DFT results

Formula	Symmetry	System	Theory	Remark	Result
trigonal Se	No. 154	(10-10) biaxial strain, ε = +1.6%	r2SCAN+D4	-	energy relative to the unstrained structure 1.968 meV atom⁻¹; half-trace of the in-plane stress tensor (compression negative) 0.754 GPa
GeBiSbTe4	-	nanosheet, +1% in-plane biaxial strain	PET-OMAD-S (machine-learned potential)	without LO-TO splitting	highest optical phonon frequency at Γ 172 cm⁻¹
CuAu-ordered GaAlN2	No. 115	-	DFT-PBE	doubtful: it includes the strain energy of another functional's geometry	formation energy per atom -0.9 eV per atom
InGa3P3As	No. 156	-	DFT-PBEsol	-	bulk modulus B0 75 GPa
Be2InN2Cl	No. 187	same cell size and shape as Be2YN2Cl	DFT-PBE	-	calculated direct gap Eg,dir 0.922 eV
InScO3	No. 221	same cell size and shape as InAlO3	DFT-r2SCAN	-	calculated energy gap 0.0 eV
GaAl3N4	No. 6	(001) biaxial strain, ε = +0.75%	DFT-PBEsol	-	min. optical phonon freq. at Γ (imag. as negative) 173.6 cm⁻¹; mean clamped-ion dielectric constant 4.867; mean long-wavelength refractive index 2.206
HfTi2TaO8	No. 44	-	DFT-PBEsol	-	magnetization M 0.1 μ_B/atom